With DD-PBE0, we obtain for interstitial O in amorphous Ga-Zn oxide (Ga:Zn = 1:2) (at a site where it rests at charge 0 as a peroxide ion, with O bonded to Zn at 1.97 Å, Zn at 2.04 Å, Zn at 2.20 Å, and O bonded to Zn at 2.01 Å, Ga at 2.20 Å, Zn at 2.50 Å) (remark: a learned potential made the glass; not checked against measurements, and a related check on crystals missed; a single hole may be bound too weakly; one site in one model) an E_CBM - E(1-/0) of 1.14 eV and an E(1-/0) - E_VBM of 2.88 eV.
Calculations on the molecular O2 interstitial defect in amorphous InZnO (In/Zn = 2/1) (at a site beside a void where it rests at charge 0 as a triplet O2 molecule, with O bonded to no metal, and O bonded to Zn at 2.27 Å, Zn at 2.45 Å) with HSE06 hybrid DFT (remark: a learned potential made the glass; not checked against measurements, and a related check on crystals missed; one site in one model) yield an E_CBM - E(2-/0) of 0.27 eV, an E_CBM - E(1-/0) of 0.29 eV and an E_CBM - E(2-/1-) of 0.25 eV.